Simulation summary

formula; space group; case; method; remark; change in the work function from the clean surface's [eV]
Cu; Fm-3m, No. 225; solute W on the (111) surface, unreconstructed, with the A step (close-packed, with a square microfacet), on the vicinal (557) surface with terraces 12.4 Å wide, one W per 7.6 Å of step, with W in place of a top-layer Cu atom in the terrace's middle; PBEsol; converged only to about 0.04 eV; 0.12
Ru; P6_3/mmc, No. 194; solute Sn on the (0001) surface, unreconstructed, with the A step (close-packed, with a square microfacet), on the vicinal (01-19) surface with terraces 10.5 Å wide on average, between A and B steps in turn, one Sn per 8.1 Å of step, with Sn as an adatom on the terrace, in an hcp hollow; PBEsol; converged only to about 0.04 eV; -0.09